First-principles data

Crystal, Space group, System, Functional, Remark, Result
Al3AuSc2(10-10) surface, "P6_3/mmc, #194", slab thickness = 4.6 Å, r²SCAN+SOC, doubtful: it includes the strain energy of another functional's geometry, surface energy 1.40 J/m2
Ti3B2, "P4/mbm, #127", "neutral C interstitial, 30-atom simulation cell", DFT-r2SCAN, -, density of states within about 0.4 eV of the Fermi level 0.821 states/eV per atom
Zn5CdSSe5, "Cm, #8", "neutral vacancy on the Zn sublattice (site 5 of 5), 36-atom simulation cell", DFT (LDA), -, calculated widest gap near the Fermi level 1.055 eV; calculated gap between filled and empty levels 0.000 eV
BiInO2, "R-3m, #166", -, DFT-PBEsol, -, formation energy -1.26 eV/atom
Co2La2Mg(010) surface, "Immm, #71", slab thickness = 8.6 Å, DFT-PBEsol, -, work function 3.42 eV
Ca4BiTe2I, I4/mmm, "neutral Li interstitial, 32-atom cell, from the pure elements", DFT-HSE06, doubtful: it includes the strain energy of another functional's geometry, formation energy 1.03 eV
Mg4YAu5, P4/mmm, "Al substituting for Mg (next to 8 Au and 6 Mg), 1 in 16", DFT-r2SCAN, -, density of states within about 0.4 eV of the Fermi level 0.347 states/eV per atom
Ta2PtAl3, P63/mmc, -, BLYP, -, formation energy -0.59 eV/atom
Zn2Mg2S3Se, "P4/mmm, #123", -, DFT-PBEsol, -, bulk modulus 84 GPa
HfBa2Se4, "P2_1/m, #11", "neutral vacancy on the Hf sublattice, 28-atom simulation cell", ωB97X, -, calculated widest gap near the Fermi level 6.901 eV; calculated gap between filled and empty levels 6.901 eV
YFBr2, "P6_3/mmc, #194", "isolated sheet, 1 monolayer", HSE06+D3, -, cleavage energy 0.15 J/m2
GaAlCu4Au2Mg8, "P2/m, #10", -, DFT-r2SCAN, doubtful: it includes the strain energy of another functional's geometry, formation energy -0.21 eV/atom